First-principles data

Crystal; Space group; Case; Theory; Remark; Result
O atom elimination from IrO2I upon gas-phase electron capture to leave the IrOI⁻ anion; -; -; ωB97M-V//ωB97X-D3(BJ); "not checked against measurements; unsure, as CCSD(T) disagrees; a ground state's spin is unsure"; Eth (thermochemical, 0 K) 2.16 eV
monoclinic HfO2(-111) hydroxylated to 2.3 bridged and 2.3 terminal OH groups/nm²; -; "Cl atom (bonded to Hf of the surface; accepting an H bond from O) of reacted SiMe3Cl (split into C3H9Si (on O) and Cl (on Hf)), surface coverage 0.76 nm⁻²"; r2SCAN ΔSCF on r2SCAN+rVV10 geometries; "its lab check passed, but had no case like this; other products may be lower"; binding energy Eb of the chlorine 2p3/2 level with respect to the vacuum level of the surface without adsorbates (calibrated to one measured line) 203.21 eV
nickel monosilicide; Pnma; isolated 1.17 nm thick (010) slab, 7 atomic layers thick, top surface covered by an ordered hydrogen overlayer at 3.5 atoms nm⁻²; r2SCAN; -; electronic density of states D(EF) per atom of the conducting material 0.306 states/(eV atom)
the gas-phase dissociation SbH2(tBu) → SbH2 + tBu; -; -; r2SCAN-D4//ωB97X-D3(BJ); not checked against measurements; energy required to break the bond at T = 0 K 1.77 eV
bare RuAl (110) substrate; -; O atom (bonded to Mo) of intact adsorbed MoO2Cl2, surface coverage 1.00 nm⁻²; PBEsol ΔSCF on r2SCAN+rVV10 geometries; "not checked against measurements; partly dissociated, with a bond stretched by over 18%; at best metastable, as a reacted form is lower"; O 1s binding energy plus the adsorbate-free surface's work function minus the 1s binding energy of O bonded to Mo in gaseous MoO2Cl2 -3.50 eV
beta-Si3N4; P63/m; B on Si's site next to a vacancy of N, charge -1, spin 1/2, on the N site with 3 Si at a mean 1.73 Å, about Cs symmetry, nucleus: N with 3 Si at 1.71 to 1.80 Å, 1.8 Å from the atom with the most spin, mean of 2 alike; r2SCAN on HSE06 geometries; "this charge is never the stable one; in a test radical the isotropic part was over 25% off the all-electron value"; "¹⁴N isotropic hyperfine coupling constant 24.2 MHz; ¹⁴N dipolar HFCC A_dip (A∥ = A_iso + 2A_dip) 1.34 MHz"
N-vacancy defect near the interface between Si2N2O and Si(001); -; 0.7 Å into a-Si2N2O from interface 2, 3 Si neighbors, EF = E_VBM(Si), N2 molecule reference; HISS; "one site in one model; the defect moves or rebonds away from this site; not checked against measurements"; "formation energy, charge state +1 0.70 eV; formation energy, charge state 0 2.21 eV; formation energy, charge state -1 3.58 eV"
amorphous In-Ga-Zn oxide (In:Ga:Zn = 2:1:1); -; "In atom (bonded to 6 O; 3.03 Å from the defect) at interstitial H (charge -1; as a hydroxyl; nearest metals Zn at 2.5 Å, Ga at 2.8 Å, In at 2.8 Å, In at 3.0 Å and In at 3.0 Å)"; r2SCAN; "such values missed their lab check, which had only other elements; a learned potential made the glass; it may ionize in a larger cell; metals trap two of the electrons, and in HSE06 such forms are almost never as stable as charge +1"; "indium-115 quadrupolar coupling C_Q 180 MHz; η (EFG) 0.62"
gas-phase dissociation WOCl4(NHMe2) → WOCl4 + HNMe2; -; -; B2GP-PLYP-D3(BJ)//ωB97X-D3(BJ); not checked against measurements; energy required to break the bond at T = 0 K 1.18 eV
ceria (CeO2); -; interstitial As; DD-RSH-CAM; "a lower state may be missing; this method missed its lab check on levels"; photoluminescence linewidth at room temperature for recombination of a valence-band hole with the defect in charge state +2 0.67 eV
isolated neutral Cl–K atom pair; -; lowest state identified, atoms colliding head-on, vs. initial relative kinetic energy; scalar-relativistic r2SCAN; not checked against measurements; "minimum internuclear distance at a collision energy of 1 eV 1.843 Å; minimum internuclear distance at a collision energy of 3 eV 1.759 Å; minimum internuclear distance at a collision energy of 10 eV 1.566 Å; minimum internuclear distance at a collision energy of 30 eV 1.277 Å; minimum internuclear distance at a collision energy of 100 eV 0.967 Å; minimum internuclear distance at a collision energy of 300 eV 0.709 Å"
Mo(PF3)2* fragmentation step giving Mo(PF3)* + PF3* on an Mo(110) slab; -; -; harmonic transition-state theory on rev-vdW-DF2; "this method missed its lab check on barriers; only an estimate, as no saddle converged"; "log10 of the forward rate constant in s⁻¹ at 200 °C 8.1; log10 of the forward rate constant in s⁻¹ at 300 °C 8.8; log10 of the forward rate constant in s⁻¹ at 400 °C 9.3; 300 °C reverse rate constant per site at unit coverages, log10(k/s⁻¹) 11.9"
o-phase Hf0.5Zr0.5O2 MIM stack (TiN(111) electrodes, O excess of 5.6 atoms nm⁻²); -; "Zr atom (bonded to 6 O at 2.06 to 2.38 Å; 2.1 Å from the defect's centre; 2.8 Å into the orthorhombic Hf0.5Zr0.5O2 from the electrode's outer plane that the polarization points away from) at an O vacancy (3.8 Å into the orthorhombic Hf0.5Zr0.5O2 from the electrode's outer plane that the polarization points away from) in a stack"; PBEsol ΔSCF on r2SCAN geometries; "atoms' shifts narrowly missed their lab check; one small model of the interface; the oxide has a head-to-head domain wall; without the defect, a final state screened by an electron from the metal, up to 1 eV under the poorly screened one; a final state screened by an electron from the metal, up to 1 eV under the poorly screened one"; "Zr 3d binding energy shift with respect to the same atom without the defect -0.49 eV; initial-state Zr 3d binding energy shift relative to the same atom in the defect-free structure -0.37 eV; final-state relaxation contribution to the Zr 3d BE shift vs. the same atom with no defect -0.12 eV"
CH3CH2CH2CH adsorbed on W(110); -; -; r2SCAN+rVV10//rev-vdW-DF2; the same calculation in rev-vdW-DF2 missed its lab check; E_form using CH4 gas and H2 gas as references 1.67 eV
a-Al2O3 (7.2 OH/nm²); -; "MoCl5 adsorbed on a full inhibitor layer of (dimethylamino)trimethylsilane (bound by SiMe3(NMe2) + H* → SiC3H9* + C2H7N; 2.7 per nm²), surface cell area 1.11 nm², p = 10 Pa"; transition-state theory on optB88-vdW//r2SCAN+rVV10; "not checked against measurements; one patch of a glass that a learned potential made; the slab has a lower form; with estimated vibrations"; log10 of the fractional coverage of physisorbed or chemisorbed intact molecules in equilibrium with the gas at 400 °C, not counting reactions -6.9
LiPd2Sn; Fm-3m; -; r2SCAN + SOC + Boltzmann transport; "the same calculation in r2SCAN missed its lab check; the phonons aren't converged; the lattice has imaginary phonons at 295 K in one or more functionals"; "phonon contribution to the electrical resistivity at 295 K 9.29 μΩ cm; phonon contribution to the electrical resistivity at 373 K 11.9 μΩ cm; phonon contribution to the electrical resistivity at 673 K 21.5 μΩ cm"
diamond cubic silicon; -; Sn–Si complex (Sn_{Si}–Si_{i}), N↑ − N↓ equivalent to 1 μB at q = +1 and 0 μB at q = 0, higher-lying local minimum at q = +1; HISS; "one charge is never the lowest (negative U); it has rearranged away from the named sites; the pair isn't bound at some charges; such values missed their lab check"; "Franck–Condon relaxation energy in charge state +1 after a vertical transition from charge state 0 0.57 eV; Franck–Condon relaxation energy in charge state 0 after a vertical transition from charge state +1 0.28 eV"
aqueous reaction H3PO4 + Zn(OH)(OIn(OH)2(H2O))(H2O)2 → Zn(OH)(OP(O)(OH)2)(H2O)2 + In(OH)3(H2O); -; solutes in molecular (undissociated) form, 1 M in pure water, implicit solvation only; PBE0-D3(BJ)/SMD//B3LYP-D4; checked against only a few measurements; ΔG_rxn at 25 °C -11.7 kJ/mol
2H-MoSe2; P63/mmc; La on Mo's site; r2SCAN+rVV10; the spin is unsure; "unpaired-spin count for q = 0 1; unpaired-spin count for q = -1 2; unpaired-spin count for q = -2 1; unpaired-spin count for q = -3 0.0; local magnetic moment on the La atom in charge state 0, within its PAW sphere 0.04 Bohr magnetons; local magnetic moment on the La atom in charge state -1, within its PAW sphere 0.08 Bohr magnetons"
cubic gallium arsenide; -; interstitial Au; DD-RSH-CAM; "a lower state may be missing; spin-orbit coupling matters here, and is left out; less sure for a partly filled d or f shell; this method missed its lab check"; "(+/-) CTL above the VBM 1.29 eV; (+/-) CTL below the CBM 0.28 eV"
a-SiC:H (42 at.% H, Si40C44H60); -; reaction Si-C + HF → Si-F + H-C of one molecule with one Si-C bond, at one 1.92 Å bond picked as typical, with the attacked Si bonded to 4 C, and the leaving C to 2 H and 2 Si at angles of 103°, 109° and 120° to the bond, with the molecule beside it, before it reacts; r2SCAN+rVV10; the glass is a bond-switching model; "partial charge of the attacked silicon from Bader analysis 2.65 e; Bader effective charge of the departing C atom -1.40 e; AIM charge on the fluorine atom from the reactant molecule -0.80 e; Bader charge on the transferred H atom 0.66 e"
gas-phase ligand-exchange intermediate (reactants ZrF4 + AlH3, products ZrHF3 + AlH2F); -; singlet, with both the reactant and the product bonds; ωB97X-D3(BJ); -; "entropy change from the isolated reactants at 298 K and 1 bar -130.8 J/(mol K); length of the extra zirconium-aluminum bond connecting the two reaction partners 3.02 Å; Mayer bond order (MBO) of the additional Zr–Al bond linking the reactants 0.21; sum of Hirshfeld charges on the atoms of the first reactant -0.01 e"
cleavage of the ZrBr3–Cl bond in gas-phase ZrClBr3; -; -; r2SCAN-D4//ωB97X-D3(BJ); not checked against measurements; energy required to break the bond at T = 0 K 4.93 eV
reaction Ir(Me-amd)(CO)2* → Ir(CH3NC(CH2)NCH3)(CO)2* + H* on Si-terminated IrSi(011) (axes b < a < c); -; Me-amd: N,N'-dimethylacetamidinate; RPBE//rev-vdW-DF2; -; "activation energy from the adsorbed reactant 1.37 eV; TS energy vs. gas-phase reactant -0.06 eV"
zincblende AlN with 25% Yb cation substitution; -; 0 GPa, Al36Yb12N48 quasirandom supercell, single configuration; LDA; not checked against measurements; unit-cell dimension a 4.524 Å
LaF3(0001); -; reaction La* + 3 F* + 3 Al(CH3)3(g) → La vacancy + La(CH3)3(g) + 3 AlF(CH3)2(g) at a top La atom (originally bonded to 9 F), 1.33 nm² cell; ωB97M-V//r2SCAN+rVV10; r2SCAN+rVV10 missed its lab check on which materials etch; ΔE_rxn per atom removed (overall reaction) 8.66 eV
hafnium nitride; Fm-3m; Pt dopant on a N site; r2SCAN; -; "partial charge on platinum from Bader analysis -1.94 e; magnetic moment on the Pt atom 0.0 Bohr magnetons; V_rel 17.7 Å3; minimum Pt-Hf distance 2.48 Å"
bare Cu(111); -; inhibitor layer of 1,2-ethanedithiol (bound by ethanedithiol → C2H5S2* + ½ H2), 1.48 nm² cell; optB88-vdW//r2SCAN+rVV10; r2SCAN+rVV10 missed its lab check on layers' densities and losses; "ΔE per molecule added, θ = 4 → 4.7 nm⁻² -1.43 eV; ΔE per molecule added, θ = 4.7 → 5.4 nm⁻² -1.04 eV; ΔE per molecule added, θ = 5.4 → 6.1 nm⁻² -1.43 eV; ΔE per molecule added, θ = 6.1 → 6.7 nm⁻² 1.03 eV"
aqueous cleavage of the Sn-O bond of Sn(OH)3-OGa(OH)2(H2O) (a cluster model of an oxide of In, Ga, Zn or Sn, such as IGZO or ITO) by HF2⁻; -; plus 3 explicit H2O, etchant conc. 1 M, route beginning with attachment of the incoming group to the metal; PBE0-D3(BJ)/SMD//B3LYP-D4; "this method missed its lab check; includes the metal's uptake of water; the metal may hold too few waters; forms with a further bridge, which can be much lower, were left out"; "Gibbs free energy of association of the separated reactants into the reactant complex at 25 °C -53.1 kJ/mol; Gibbs free energy change at 25 °C from the separated reactants to transition state 1 (Sn-F bond-forming step) -10.8 kJ/mol; relative free energy of the pre-cleavage intermediate carrying a new non-aqua ligand on the metal (25 °C, sum of isolated reactants set to zero) -77.6 kJ/mol; relative free energy of TS2 at 25 °C (Sn-O cleavage, separated reactants taken as zero) -38.1 kJ/mol; Gibbs free energy of the product complex relative to the separated reactants at 25 °C -87.6 kJ/mol"
As_N substitutional defect at the 180° DW on (10-10) in wz-AlN; -; zigzag inversion domain wall IDB*, defect charge 0, one defect in every 93 Å² of wall plane, wall held planar throughout its motion; LDA on r2SCAN+rVV10 geometries; not checked against measurements; "energy barrier for the domain wall to step through the defect in the easier direction 3.111 eV; activation energy for the domain wall to step through the defect (harder direction) 3.174 eV; maximum cumulative energy rise as the domain wall passes the defect, easier direction 3.253 eV; overall migration barrier of the domain wall past the defect in the harder direction 3.287 eV; energy barrier for moving the defect-free domain wall over the same wall area 2.976 eV"
wurtzite gallium nitride; -; Si dopant on a N site, charge -1, C3v symmetry, local vibrational mode: the highest of 2, 2-fold degenerate, in a phonon gap; PBEsol at r2SCAN's lattice; its lab check passed, but had no case like this; harmonic frequency ω 504 cm⁻¹
SiCl3F(ads) on Mo5Si3(110) with Si termination; -; -; rev-vdW-DF2; -; "length of the F–Si bond in the adsorbed state 1.59 Å; length of the Si–Cl bond in the adsorbed state 2.03 Å"